DFT results

When one impact of a neutral 25 eV Ar atom on Si(110), with one H on each top Si atom (incident along the normal, aimed at a point 0.1 Å from the highest Si atom, on a line that passes 0.91 Å from H 1.2 Å above the top and 0.10 Å from Si at the top, slab at 0 K, depths below the host's highest atom, negative above it) is calculated with r2SCAN molecular dynamics (remark: one trajectory, not a mean), the projectile kinetic energy Ek at time 58.4 fs is 0.42 eV, the projectile kinetic energy Ek at time 92 fs is 0.83 eV, the projectile kinetic energy Ek at time 153.1 fs is 0.67 eV, the projectile kinetic energy Ek at time 189.8 fs is 0.52 eV, the projectile kinetic energy Ek at time 227.1 fs is 0.64 eV and the projectile kinetic energy Ek at time 292.1 fs is 0.80 eV.